Simulation summary

Crystal, Space group, Functional, Result
CuIn2SeS3, P1, r²SCAN, Cu RMS displacement per axis at 0 K 0.053 Å; In RMS displacement per axis at 0 K 0.044 Å; Se RMS displacement per axis at 0 K 0.047 Å; S RMS displacement per axis at 0 K 0.056 Å
monoclinic Ir1 La1 Zn11, "C2/m, #12", r²SCAN, electric field gradient Vzz at Ir -3.77 ×10²¹ V/m²; Ir quadrupolar asymmetry parameter ηQ 0.20